First-principles data

| crystal | space group | method | result |
|---|---|---|---|
| Ba2 Pa1 Pb1 S6 | No. 14 | r2SCAN+rVV10 | EFG Vzz (Ba) -4.70 ×10²¹ V/m²; quadrupole asymmetry parameter for barium 0.14; magnitude of the Ba quadrupole coupling constant 26.8 MHz; frequency of the uppermost Ba NQR line 13.5 MHz; EFG Vzz (Pb) 3.60 ×10²¹ V/m²; quadrupole asymmetry parameter for lead 0.68 |
| B1 Nb10 Si6 | No. 162 | r2SCAN meta-GGA | EFG Vzz (Si) 3.74 ×10²¹ V/m²; quadrupole asymmetry parameter for silicon 0.76; EFG Vzz (B) -0.35 ×10²¹ V/m²; quadrupole asymmetry parameter for boron 0.00; magnitude of the B quadrupole coupling constant 0.342 MHz; frequency of the uppermost B NQR line 0.171 MHz |
| Y3Cu2Ag | P4/mmm | r2SCAN meta-GGA | EFG Vzz (Cu) 0.27 ×10²¹ V/m²; quadrupole asymmetry parameter for copper 0.00; magnitude of the Cu quadrupole coupling constant 1.44 MHz; frequency of the uppermost Cu NQR line 0.718 MHz; EFG Vzz (Ag) -0.99 ×10²¹ V/m²; quadrupole asymmetry parameter for silver 0.00 |
| Mg7 Y1 | No. 187 | r2SCAN meta-GGA | EFG Vzz (Y) 4.48 ×10²¹ V/m²; quadrupole asymmetry parameter for yttrium 0.00 |
| B2 La1 Ru2 | No. 70 | r2SCAN meta-GGA | EFG Vzz (La) 2.89 ×10²¹ V/m²; quadrupole asymmetry parameter for lanthanum 0.54; magnitude of the La quadrupole coupling constant 14.4 MHz; frequency of the uppermost La NQR line 2.99 MHz; EFG Vzz (Ru) 13.4 ×10²¹ V/m²; quadrupole asymmetry parameter for ruthenium 0.51 |
| CaSnSi4O10 | P4/ncc | r2SCAN meta-GGA | EFG Vzz (Si) -2.64 ×10²¹ V/m²; quadrupole asymmetry parameter for silicon 0.32 |
| Cr2 Si2 Yb1 | No. 139 | r2SCAN meta-GGA | EFG Vzz (Cr) 1.28 ×10²¹ V/m²; quadrupole asymmetry parameter for chromium 0.00; magnitude of the Cr quadrupole coupling constant 4.66 MHz; frequency of the uppermost Cr NQR line 2.33 MHz; EFG Vzz (Si) 1.61 ×10²¹ V/m²; quadrupole asymmetry parameter for silicon 0.06 |
| Pt1 Sr1 Zn2 | No. 63 | r2SCAN meta-GGA | EFG Vzz (Sr) 6.89 ×10²¹ V/m²; quadrupole asymmetry parameter for strontium 0.99; magnitude of the Sr quadrupole coupling constant 50.8 MHz; frequency of the uppermost Sr NQR line 7.76 MHz; EFG Vzz (Zn) 5.68 ×10²¹ V/m²; quadrupole asymmetry parameter for zinc 0.35 |
| Mn1 Ni6 Zr1 | No. 123 | r2SCAN meta-GGA | EFG Vzz (Zr) -0.05 ×10²¹ V/m²; quadrupole asymmetry parameter for zirconium 0.00; magnitude of the Zr quadrupole coupling constant 0.213 MHz; frequency of the uppermost Zr NQR line 0.064 MHz; EFG Vzz (Mn) -0.30 ×10²¹ V/m²; quadrupole asymmetry parameter for manganese 0.00 |
| Ba4 In1 Pd1 | No. 15 | r2SCAN meta-GGA | EFG Vzz (Pd) -4.37 ×10²¹ V/m²; quadrupole asymmetry parameter for palladium 0.29; magnitude of the Pd quadrupole coupling constant 69.7 MHz; frequency of the uppermost Pd NQR line 20.6 MHz; EFG Vzz (In) 10.4 ×10²¹ V/m²; quadrupole asymmetry parameter for indium 0.34 |
| TlNdMo2O8 | P4/nnc | r2SCAN meta-GGA | EFG Vzz (Tl) 7.22 ×10²¹ V/m²; quadrupole asymmetry parameter for thallium 0.00; EFG Vzz (Mo) -5.50 ×10²¹ V/m²; quadrupole asymmetry parameter for molybdenum 0.00; magnitude of the Mo quadrupole coupling constant 2.93 MHz; frequency of the uppermost Mo NQR line 0.878 MHz |
| CuAuZn2 | I4/mmm | r2SCAN meta-GGA | EFG Vzz (Cu) 2.69 ×10²¹ V/m²; quadrupole asymmetry parameter for copper 0.00; magnitude of the Cu quadrupole coupling constant 14.3 MHz; frequency of the uppermost Cu NQR line 7.16 MHz; EFG Vzz (Zn) -0.69 ×10²¹ V/m²; quadrupole asymmetry parameter for zinc 0.00 |